Task: estimate the LDA result for the (11-20) surface of ZrTiN2 (R-3m) (7.8 Å film) (remark: doubtful).
Answer: density of states N(E) averaged over approximately E_F ± 0.2 eV 0.488 states/eV per atom

Task: estimate the GGA-PBEsol result for substitutional carbon on the nitrogen site (next to 3 Al) in Al₃V₃N₈ (R3) (doped with 6.25% carbon) (remark: doubtful: the moment doesn't fit the electron count, so bands are partly filled on this k-mesh).
Answer: total magnetic moment per cell 0.852 Bohr magnetons and maximum local spin moment 0.181 Bohr magnetons

Q: What does PET-OMat-S (machine-learned potential) give for Ag₃TaSe₄ (P-43m)?
A: The bulk modulus is 20 GPa.

Task: estimate the GGA-PBEsol result for a neutral vacant carbon site in ZrNbCN (P4/mmm) (+3.6% biaxial strain in the (001) plane of the ordered structure, 32-atom supercell).
Answer: density of states N(E) averaged over approximately E_F ± 0.4 eV 0.376 states/eV per atom